Simulation summary

crystal & symmetry & system & method & computed smallest direct gap [eV] \\
\hline
monoclinic HgMgS2 & Cm, #8 & - & mTASK & 2.673 \\
rhombohedral BiSbSeTe2 & R-3m, #166 & isolated sheet, 2-layer & rev-vdW-DF2 & 0.506 \\